Calculated properties

Ir2 Si2 Sm3 (Cmcm, orthorhombic); r²SCAN; states at the Fermi level: 0.43 per eV per atom
Sr2PtGeN (P21/m); r²SCAN; states at the Fermi level: 0.37 per eV per atom
Mg1 O6 Pt1 Sr2 (Fm-3m, cubic); r²SCAN; states at the Fermi level: 0.32 per eV per atom
In1 La1 Ni4 (F-43m, cubic); r²SCAN; states at the Fermi level: 0.51 per eV per atom
Sc2MgPd2Zn2 (C2/m); r²SCAN; states at the Fermi level: 0.56 per eV per atom
La5 Pd1 Te4 (I4/mmm, tetragonal); r2SCAN+rVV10; states at the Fermi level: 0.72 per eV per atom
Al1 Pt3 Si4 Sr2 (P-4m2, tetragonal); r²SCAN; states at the Fermi level: 0.35 per eV per atom
La1 Mg2 Pt1 (Cmcm, orthorhombic); r²SCAN; states at the Fermi level: 0.52 per eV per atom
Au1 Li2 (Pnma, orthorhombic); r²SCAN; states at the Fermi level: 0.29 per eV per atom
Cu1 Ni1 Y2 (Amm2, orthorhombic); r²SCAN; states at the Fermi level: 0.62 per eV per atom
La4 Sb1 Se2 Sn1 (P2/m, monoclinic); r2SCAN+rVV10; states at the Fermi level: 0.31 per eV per atom
Ga1 Mg1 Pd2 (Cmcm, orthorhombic); r²SCAN; states at the Fermi level: 0.35 per eV per atom
Mg2 P1 Pd4 Pt2 (I4/mmm, tetragonal); r²SCAN; states at the Fermi level: 0.40 per eV per atom
B1 Pd6 Sc2 (R-3m, rhombohedral); r²SCAN; states at the Fermi level: 0.35 per eV per atom
Cd2 Pd1 Sr1 (Cmcm, orthorhombic); r²SCAN; states at the Fermi level: 0.55 per eV per atom
LaMgPd (Pnma); r²SCAN; states at the Fermi level: 0.70 per eV per atom